First-principles data

Q: What does PBEsol on HSE06 geometries give for the H_i-V_Si complex in 4H-silicon carbide (#186) (4H polytype, charge -1, spin 1, on the hexagonal site of Si, about C3v symmetry, nucleus: C with 3 Si at 1.83 Å, with the most spin, mean of 3 alike)?
A: The A_iso(¹³C) is 45.9 MHz, the axial component b of the carbon-13 hyperfine tensor (A∥ = a + 2b) is 20.4 MHz and the net spin within the atom's Voronoi cell is 0.465 electrons.

Task: estimate the PBEsol on HSE06 geometries result for the Al_C defect in diamond (carbon) (charge +1, spin 1, about C3v symmetry, nucleus: C with 4 C at 1.54 to 1.56 Å, 2.53 Å from the atom with the most spin, mean of 3 alike) (remark: probably depends on the cell's size).
Answer: A_iso(¹³C) 0.62 MHz, axial component b of the carbon-13 hyperfine tensor (A∥ = a + 2b) 0.61 MHz and net spin within the atom's Voronoi cell 0.009 electrons